{"compound": "orthorhombic Ag3I6Rb", "space_group": "Cmmm, #65", "system": "pressure: 3 GPa", "method": "DFT-r2SCAN", "lattice constant a [Å]": 10.32, "lattice constant b [Å]": 15.53, "lattice constant c [Å]": 4.204, "density [g/cm³]": 5.768, "mean distance to the nearest neighbour [Å]": 2.832, "shortest distance from Ag to its first shell of neighbours [Å]": 2.732}
{"compound": "RbKCu2C4", "space_group": "P-4m2", "method": "DFT-HSE06", "lattice constant a [Å]": 4.931, "density [g/cm³]": 2.506, "mean distance to the nearest neighbour [Å]": 1.898, "shortest distance from Rb to its first shell of neighbours [Å]": 3.340, "longest distance from Rb to its first shell of neighbours [Å]": 3.340}